First-principles data

Calculations on bond cleavage in CH<sub>3</sub>OH* yielding CH<sub>3</sub>O* and H* on the (110) facet of Mo after preadsorption of 2.3 C5H4Et per nm² (surface cell area 1.75 nm²) with harmonic transition-state theory on RPBE//rev-vdW-DF2 yield a log10 of the backward rate constant in s⁻¹ (300 °C, per site at unit coverages) of 1.4 and a log10 of the reaction probability per collision from the gas (300 °C, if the layer doesn't block it) of -10.6.